Task: estimate the DFT (r2SCAN) result for BaSrLa₄Mg₂O₁₀ (I422) (remark: without LO-TO splitting).
Answer: highest optical phonon frequency at Γ 636 1/cm

Q: What does PET-OMat-S (machine-learned potential) give for lithium zinc nitride (R3m) (remark: without LO-TO splitting)?
A: The highest optical phonon frequency at Γ is 1943 1/cm.

Q: What does HISS give for monoclinic silver carbonate (+0.75% shear strain between [001] and [010]) (remark: without LO-TO splitting)?
A: The highest optical phonon frequency at Γ is 1617 1/cm.

Q: What does DFT (PBEsol) give for Zr3IrZnNiAl3 (P-6) (remark: without LO-TO splitting)?
A: The highest optical phonon frequency at Γ is 349 1/cm.

Task: estimate the PET-OMat-S (machine-learned potential) result for HfIrCu (Cmcm) (-0.8% biaxial strain in the (010) plane) (remark: without LO-TO splitting).
Answer: highest optical phonon frequency at Γ 250 1/cm

Task: estimate the DFT (PBEsol) result for Li₂Mg₂SbBi (P4mm) (remark: without LO-TO splitting).
Answer: highest optical phonon frequency at Γ 306 1/cm

Q: What does PET-OMat-S (machine-learned potential) give for Ni2CuAl3 (Cmmm) (at 5 GPa) (remark: without LO-TO splitting)?
A: The highest optical phonon frequency at Γ is 351 1/cm.

Task: estimate the hybrid DFT (HSE06) result for ditungsten nitride (P6₃/mmc) (remark: without LO-TO splitting).
Answer: highest optical phonon frequency at Γ 604 1/cm

Q: What does DFT (PBEsol) give for YScAg₄ (C2/m) (+0.5% biaxial strain in the (010) plane) (remark: without LO-TO splitting)?
A: The highest optical phonon frequency at Γ is 223 1/cm.

Task: estimate the r²SCAN+rVV10 result for Mo₂TiTe₆ (R3̄) (remark: without LO-TO splitting).
Answer: highest optical phonon frequency at Γ 303 1/cm

Q: What does DFT (LDA) give for Ti₂Ag (I4/mmm) (+2% uniaxial strain along [100], other dimensions held) (remark: without LO-TO splitting)?
A: The highest optical phonon frequency at Γ is 289 1/cm.

Q: What does DFT (r2SCAN) give for Pt₅Tl (Cmmm) (remark: without LO-TO splitting)?
A: The highest optical phonon frequency at Γ is 168 1/cm.